DFT results

At the r²SCAN level, Ta2FeCoRh2Zn2 [P-4m2] shows an unsigned on-site spin magnetic moment (Fe, w/ SOC) of 1.66 μ_B, an unsigned on-site spin magnetic moment (Co, w/ SOC) of 1.42 μ_B and a net μ_spin (SOC) of 0.22 μB per formula unit.